First-principles data

compound  symmetry  functional  ΔHf [eV/atom]  lab value
rhombohedral Rb4La3SbS8  R-3m  r2SCAN+rVV10  -1.84  -
NaMnPuBr6  P-31c  r2SCAN+U+rVV10  -1.65  -
TiNb3C4  Cmmm  r2SCAN  -0.74  -
BaPuS3  Pnma  r2SCAN+rVV10  -2.11  -
orthorhombic Nb3SiTe6  Pnma  r2SCAN+rVV10  -0.56  -
hexagonal La2FeGa3  P6_3/mmc  r2SCAN  -0.47  -
cubic ZrFeCoAl  F-43m  r2SCAN  -0.32  -
In2VF4  I4/mmm  r2SCAN+U  -2.25  -
triclinic Ca2CoAlO5  P1  r2SCAN+U  -2.76  -
orthorhombic Fe3Co2Ir3  Pmmm  r2SCAN  -0.05  -
orthorhombic Tl2PtBr2Cl2  Pmm2  r2SCAN+rVV10  -0.82  -
orthorhombic CoNi5Zn6  Cmmm  r2SCAN  -0.20  -
triclinic C22H32N2O5  P1  r2SCAN+rVV10  -0.27  -
triclinic C11H20N2O4  P-1  r2SCAN+rVV10  -0.27  -
orthorhombic Pd2InBi  Pbcm  r2SCAN  -0.40  -
hexagonal Zr2Ir3Al  P6_3/mmc  r2SCAN  -0.98  -
monoclinic Y6BiSb2Te3  C2/m  r2SCAN+rVV10  -1.47  -
tetragonal YNb2Ru3  P4/mmm  r2SCAN  -0.35  -
Mg3Pd4Ga4  Immm  r2SCAN  -0.53  -
SrCa2Ir  Cmcm  r2SCAN  -0.27  -
CuPdPuO6  P-1  r2SCAN+U  -1.48  -
monoclinic CdSbSe2Cl  C2/m  r2SCAN+rVV10  -0.71  -
NaAu3TiSe4  P-43m  r2SCAN+rVV10  -0.57  -
orthorhombic Ba2GaGe  Amm2  r2SCAN  -0.61  -
Li2EuYF8  I-4  r2SCAN  -3.89  -
cubic Cs2Pb2(CO3)3  I2_13  r2SCAN  -1.66  -
PrPm2N3  P-3m1  r2SCAN  -1.61  -
kovdorskite (Mg2(PO4)(OH)·3H2O)  -  r2SCAN  -1.83  -
NaCaPS4  P21/m  r2SCAN  -1.24  -
monoclinic K2Am3O6  C2/m  r2SCAN  -2.72  -
monoclinic Ni(C2H8N2)(C2O4)  C2/m  r2SCAN+rVV10  -0.63  -
PbF2  Fm-3m  r2SCAN  -2.56  formation enthalpy -161.6 kcal/mol (β, 298 K)